Simulation summary

We ran r²SCAN on hexagonal intermetallic La$_3$Pd$_2$PtIn$_3$ in P$\bar{6}$2m, no. 189 and found that its average imaginary part of the interband relative permittivity (800–2500 nm) is 30.
When orthorhombic intermetallic CoNi$_{14}$Cu in Amm2, no. 38 is calculated with r²SCAN, the shortest Ni–Ni distance is 2.45 Å, the nearest-neighbour bond length d(Co–Ni) is 2.46 Å and the nearest-neighbour bond length d(Ni–Cu) is 2.46 Å.
We ran r2SCAN+U on monoclinic indium plutonium chloride (In$_2$PuCl$_6$) in P2$_1$/c, no. 14 and found that its E$_{form}$ is -1.6 eV per atom.
We ran r²SCAN on tetragonal intermetallic Y$_2$Pd$_3$GaSn$_4$ in P$\bar{4}$m2, no. 115 and found that its unscreened Drude plasma energy is 3.85 eV, its smallest principal Drude plasma energy ħω_p is 2.26 eV, its lowest plasmon energy is 13.82 eV, its solar absorptivity of the opaque material is 44 %, its daylight transmittance of a 10 nm film is 21 % and its width of the energy range where the principal components of Re ε differ in sign is 0.00 eV.
We ran r²SCAN on rhombohedral intermetallic Ca$_4$Ag$_2$ZnGa in R$\bar{3}$m, no. 166 and found that its 450 nm reflectance is 46 %, its 550 nm reflectance is 32 %, its 633 nm reflectance is 64 % and its 650 nm reflectance is 68 %.
We ran r²SCAN on BaSr2Ca9 in P4/mmm and found that its J$_s$ is 0.034 T and its spin polarization of the density of states at the Fermi level is -13 %.
We ran r²SCAN on orthorhombic intermetallic La$_5$Pt$_6$In$_{11}$ in Cmmm, no. 65 and found that its La 5d PDOS per atom integrated over occupied states is 2.1, its normalized first moment of the occupied La 5d projected density of states about E$_F$ is -2.77 eV, its La 4f PDOS per atom integrated over occupied states is 0.2, its normalized first moment of the occupied La 4f projected density of states about E$_F$ is -1.97 eV, its Pt 5d PDOS per atom integrated over occupied states is 9.0 and its normalized first moment of the occupied Pt 5d projected density of states about E$_F$ is -3.56 eV.
When trigonal potassium sodium palladium fluoride (K$_3$NaPd$_2$F$_9$) in P$\bar{3}$m1, no. 164 is calculated with r²SCAN, the computed E$_g$ is 0.7 eV.